crystal & space group & theory & resistivity times mean free path along worst axis [×10⁻¹⁶ Ω m²] \\
\hline
Ba-Pt-Bi compound BaPtBi3 & Pmn21, orthorhombic & r2SCAN+rVV10 & 26.8 \\
Sc-Hf-Co compound Sc2HfCo2 & C2/c, monoclinic & DFT (r2SCAN) & 25.3 \\
Ti5Rh4Zn & P4/mmm & DFT (r2SCAN) & 21.2 \\
La-Rh-Cu compound La4Rh3Cu & Pmm2, orthorhombic & DFT (r2SCAN) & 20.4 \\
ordered CaRhAs0.5P0.5 & Pmc21, orthorhombic & DFT (r2SCAN) & 42.8 \\
Ca-Ir-Pt-Zn compound Ca2IrPtZn & Imm2, orthorhombic & DFT (r2SCAN) & 28.6 \\
Ba-Mg-Ga compound BaMgGa4 & P6/mmm, hexagonal & DFT (r2SCAN) & 27.1 \\
Sc-Ru-Ga compound Sc6Ru5Ga & Immm, orthorhombic & DFT (r2SCAN) & 20.4 \\